DFT results

Q: What does r²SCAN + T-matrix and Boltzmann transport give for the Gd_Si defect in 4H-SiC (4H structure, k site of the Si sublattice, defect charge -1, 1e20 defects per cm³, phonon-carrier scattering excluded, isotropic average) (remark: this method missed its lab check on dopants that give free carriers)?
A: The lattice thermal conductivity at 300 K (with only the defect's mass change) is 151 W/(m K).

Task: estimate the r²SCAN + T-matrix and Boltzmann transport result for a substitutional vanadium impurity in cubic diamond (C) (off-centre V configuration, q = +1, n_def = 1 × 10^20 cm^-3, phonon–electron scattering omitted) (remark: this method missed its lab check on dopants that give free carriers).
Answer: lattice thermal conductivity at 300 K (with only the defect's mass change) 705 W/(m K) and lattice thermal conductivity at 300 K (with only the defect's force-constant change) 859 W/(m K)

Q: What does PBEsol (partly with r²SCAN force constants) + T-matrix and Boltzmann transport give for the Ga_Al defect in α-Al2O3 (neutral defects, 1 × 10²⁰ cm⁻³, directionally averaged) (remark: the same calculation in r2SCAN missed its lab check)?
A: The lattice thermal conductivity at 300 K (free paths limited by boundaries to 20 nm) is 11.5 W/(m K), the lattice thermal conductivity at 300 K (free paths limited by boundaries to 100 nm) is 18.2 W/(m K) and the lattice thermal conductivity at 300 K (free paths limited by boundaries to 1000 nm) is 26.4 W/(m K).

Q: What does HSE06 (partly with r²SCAN force constants) + T-matrix and Boltzmann transport give for the P_i defect in wurtzite AlN (charge state -1, free-carrier scattering neglected, directionally averaged) (remark: the same calculation in r2SCAN missed its lab check on dopants that give free carriers; the defect's scattering is probably a little low)?
A: The lattice thermal conductivity at 300 K (1e17 defects/cm³) is 337 W/(m K), the lattice thermal conductivity at 300 K (1e18 defects/cm³) is 316 W/(m K), the lattice thermal conductivity at 300 K (1e19 defects/cm³) is 226 W/(m K) and the lattice thermal conductivity at 300 K (1e20 defects/cm³) is 91.0 W/(m K).